DFT results

[DFT-PBEsol] Al7P4Sb3 (R3m): energy of formation = -0.29 eV/atom